compound & symmetry & functional & density of electronic states g(E) within roughly 0.4 eV on either side of the Fermi level [states/eV per atom] \\
\hline
V3Te & No. 223 & HSE06 & 0.465 \\